Simulation summary

With GGA-PBE, we obtain for TiNb$_2$CN$_2$(010) (Imm2, orthorhombic) (thickness t = 4.3 Å) (remark: doubtful: it includes the strain energy of another functional's geometry) a surface energy γ of 1.36 J/m2.

With WC, we obtain for Co$_2$Al$_5$(100) (C2/m, monoclinic) (thickness t = 4.2 Å) (remark: doubtful: it includes the strain energy of another functional's geometry) a surface energy γ of 2.02 J/m2.

With GGA-PBE, we obtain for CGeSi$_4$(100) (Imm2, orthorhombic) (thickness t = 3.6 Å) (remark: doubtful: it includes the strain energy of another functional's geometry) a surface energy γ of 0.83 J/m2.

With WC, we obtain for the (110) surface of Heusler ScCu2In (Fm-3m) (4.5 Å film) (remark: doubtful: it includes the strain energy of another functional's geometry) a surface energy γ of 1.62 J/m2.